Simulation summary

1. amorphous Si3N4 surface with 4.3 NH2 nm⁻² and 4.3 NH nm⁻², reaction N-H* + Hf(NEtMe)4 → N-Hf(NEtMe)3* + HNEtMe (Hf(NEtMe)4 = tetrakis(ethylmethylamido)hafnium), 10 Pa gas pressure, 2.33 nm² cell: transition-state theory on HSE06-D3(BJ)//r2SCAN+rVV10 (remark: r2SCAN+rVV10 missed its lab check on sticking probabilities; its edge-sharing tetrahedra may be unusually reactive; one patch of a glass that a learned potential made; the slab has a lower form) log10 of the net turnover frequency in s⁻¹ at 150 °C, neglecting competing reactions 4.1, log10 of the net turnover frequency in s⁻¹ at 250 °C, neglecting competing reactions 3.5, log10 of the net turnover frequency in s⁻¹ at 350 °C, neglecting competing reactions 2.3, log10 of the net turnover frequency in s⁻¹ at 450 °C, neglecting competing reactions 1.3
2. non-crystalline SiO2 with 4.1 surface OH groups per square nanometer, reaction O-H* + HfCp2Cl2 → O-Hf(C5H5)Cl2* + CpH (HfCp2Cl2 = dichlorobis(cyclopentadienyl)hafnium) at a full inhibitor layer of bis(dimethylamino)dimethylsilane (bound by SiMe2(NMe2)2 + H* → SiC4H12N* + C2H7N; 2.1 per nm²), less one molecule per cell,, 10 Pa gas pressure, 1.45 nm² cell: transition-state theory on r2SCAN+rVV10 (remark: not checked against measurements; one patch of a glass that a learned potential made; the reference layer relaxed to a lower form; the slab has a lower form; with estimated vibrations) log10 of the net turnover frequency in s⁻¹ at 150 °C, neglecting competing reactions -8.8, log10 of the net turnover frequency in s⁻¹ at 250 °C, neglecting competing reactions -7.4, log10 of the net turnover frequency in s⁻¹ at 350 °C, neglecting competing reactions -6.5